When N-covered Mo(211) at a coverage of 16.5 N atoms/nm², starting from the clean surface (lateral cell area of 0.97 nm²) is calculated with r²SCAN+rVV10 (remark: a rebuilt layer, which a real surface needn't reach; from a provisional projection; its electronic state is in doubt; r2SCAN+rVV10's magnetism here may be an artefact), the initial mean ICOHP of intact Mo–Mo backbonds, surface Mo later bonded to 1 added N is -2.03 eV and the mean ICOHP per intact Mo–Mo back bond in the modified surface, surface Mo carrying 1 added N is -1.77 eV.